First-principles data

EuZnIn in Imm2, -0.8% biaxial strain in the (001) plane by r2SCAN → density of states within about 0.2 eV of the Fermi energy 1.037 states/eV per atom, spin polarisation of the electronic states near the Fermi level 71.79 %, largest on-site spin moment 6.945 Bohr magnetons, elastic strain energy 0.952 meV/atom, mean in-plane normal stress in the tension-positive convention -0.739 GPa
Hf2CrMn in Fm-3m by PBEsol → density of states within about 0.2 eV of the Fermi energy 1.122 states/eV per atom, Fermi velocity averaged over the Fermi surface 3.399 10⁵ m/s, spin polarisation of the electronic states near the Fermi level -69.00 %, largest on-site spin moment 1.706 Bohr magnetons
HfPd7 in Fm-3m, at 3 GPa by HSE06 → density of states within about 0.2 eV of the Fermi energy 0.342 states/eV per atom
Ag2CuRu2 in I4/mmm by HISS → density of states within about 0.2 eV of the Fermi energy 0.561 states/eV per atom